{"compound": "AlBiS₃", "space_group": "P2₁/m", "method": "mTASK", "electron effective mass [m_e]": 0.39}